First-principles data

According to PBE0-D3(BJ)/SMD//B3LYP-D4 with no outer waters and a literature proton hydration energy, the aqueous speciation reaction [Cu(C₂H₆O₇P₂)(H₂O)₃] + H₂O = [Cu(C₂H₅O₇P₂)(H₂O)₄]^- + H^+ (ligand, in any protonation state: 1-hydroxyethane-1,1-diphosphonate) (remark: the same calculation in ωB97M-V/SMD missed its lab check; the method's mean absolute error on like measurements is 4.1 log units) has an acid dissociation constant (pKa) at 25 °C of 9.4.
At the scalar-relativistic CCSD(T) level, a free pair of neutral hydrogen and cobalt atoms (lowest electronic state found, relative to the separate atoms) (remark: not checked against measurements) shows an E_int at R = 0.25 Å of 396.0 eV, an E_int at R = 0.3 Å of 257.1 eV, an E_int at R = 0.35 Å of 171.7 eV, an E_int at R = 0.4 Å of 117.5 eV, an E_int at R = 0.45 Å of 82.27 eV and an E_int at R = 0.5 Å of 58.78 eV.
According to r2SCAN+rVV10//rev-vdW-DF2, MoBr₂* + H* -> MoBr* + HBr* on Mo (111) (remark: this method puts whole depositions too far uphill) has a ΔrE for separately adsorbed species of 2.60 eV.
According to HISS, an interstitial O₂ molecule in a-InGaO with In:Ga = 3:1 (at a site beside a void where it rests at charge 0 as a triplet O2 molecule, with O bonded to In at 2.64 Å, and O bonded to no metal) (remark: a learned potential made the glass; not checked against measurements, and a related check on crystals missed; one site in one model) has a (−2/0) transition level below the conduction band of 0.79 eV, a (−1/0) acceptor level below the conduction band of 1.03 eV and a (−2/−1) double acceptor level below the conduction band of 0.56 eV.
According to r2SCAN+rVV10, an Al atom (in C3H9AlN; bonded to N, and to 3 Ir of the surface) of reacted AlH3(NMe3) (split into C3H9AlN (on Ir) and 3 × H (on Ir)) on bare Ir(111) slab (coverage 0.98 per nm²) (remark: other products may be lower) has a bond distance R(Al–N) of 1.96 angstrom, a length of the Al-Ir bond to the substrate of 2.38 angstrom and a vertical offset Δz from the highest non-H atom of the pre-adsorption surface of 1.8 angstrom.
At the DFT-r2SCAN level, a Zn atom (bonded to 4 O; 3.52 Å from the defect) at interstitial H (charge +1; as a hydroxyl; nearest metals In at 2.6 Å, Ga at 2.6 Å, In at 3.0 Å, Ga at 3.0 Å and Zn at 3.5 Å) in low-density a-InGaZnO₄ model with ρ = 5.53 g·cm⁻³ (remark: such values missed their lab check; a learned potential made the glass; includes a lasting rearrangement of the glass) shows a nuclear quadrupole coupling constant C_Q of ⁶⁷Zn of -20.9 MHz and a ηQ of 0.84.
At the RPBE//rev-vdW-DF2 level, the surface reaction Al(CH₃)₃Cl* + RuCl₃* ⟶ Al(CH₃)₂Cl* + Ru(CH₃)Cl₃* on the Al-terminated RuAl(100) slab (remark: an adsorbate has partly split; a bond is so stretched that an adsorbate may be little more than its pieces; close to its periodic image, so may depend on the cell's size; the barrier may be far too high, as the path may not begin at the reactant's lowest pose; only an estimate, as no saddle converged) shows an Ea relative to separately adsorbed reactants of 1.53 eV.
According to r2SCAN-D4//ωB97X-D3(BJ), the dissociation of gaseous TaO(NH₂)₃ into TaO(NH₂)₂ and NH₂ (remark: not checked against measurements) has a bond dissociation energy D_0 of 4.30 eV.
According to transition-state theory on ωB97M-V//r2SCAN+rVV10 with a CCSD(T) cluster correction, the etch step (*O)3SiF + HCl(g) → (*O)2SiClF + *OH (HCl breaking the Si-O back bond) on hydroxylated α-cristobalite SiO₂(101) with 4.9 single silanols per nm² (1.63 nm² cell) (remark: r2SCAN+rVV10 missed its lab check on barriers) has a log10 of the pseudo-first-order rate constant in s⁻¹ per free site, from the gas at 1 Torr and 25 °C of -21.2, a log10 of the pseudo-first-order rate constant in s⁻¹ per free site, from the gas at 1 Torr and 250 °C of -11.1, a log10 of the pseudo-first-order rate constant in s⁻¹ per free site, from the gas at 1 Torr and 600 °C of -5.7, a log10 k (k in s⁻¹) at 25 °C, starting from the adsorbed state of -18.0, a log10 k (k in s⁻¹) at 250 °C, starting from the adsorbed state of -5.2 and a log10 k (k in s⁻¹) at 600 °C, starting from the adsorbed state of 1.6.
According to rev-vdW-DF2, an ordered monolayer of the alkyne C6H10 (R-C≡CH → RCC* + ½ H2, R = butyl) on bare Cu(100) (5.26 molecules per nm², 2 per cell) has a n(gauche) for the tail bonds of 0 per cell, an average number of bonds between adsorbate and surface, Nb of 6 per molecule and an average C–Cu bond length (molecule–surface) of 2.13 angstrom.
According to r2SCAN on r2SCAN+rVV10 geometries, the reaction Si-CH3 + H2O → Si-OH + CH4 of one molecule with one Si-CH3 bond in porous organosilica glass (SiCOH) with Me/Si = 2/3 (simulation cell: Si₂₇C₁₈O₄₅H₅₄) (mean over 3 typical bonds) (remark: the same calculation in r2SCAN+rVV10 missed its lab check on reaction energies; the glass is a bond-switching model) has a ΔE_rxn (vs. free molecule + empty glass, by-product removed to the gas phase, negative = favourable) of -1.21 eV.
According to DFT-r2SCAN, an O atom (bonded to 2 In and 2 Ga; 3.30 Å from the defect) at an O vacancy (charge 0; the missing O was bonded to 1 In, 1 Ga and 1 Zn; nearest metals Ga at 1.4 Å, Zn at 2.0 Å, In at 2.0 Å, In at 3.3 Å and Zn at 3.4 Å) in amorphous oxide with a metal composition of In:Ga:Zn = 2:3:1 (remark: not checked against measurements; a learned potential made the glass; with the core hole its sign may differ) has an initial-state oxygen 1s core-electron binding energy minus its mean value in the film without defects of 0.09 eV and a ΔEB(O 1s, initial state) with respect to the same site in the defect-free cell of -0.12 eV.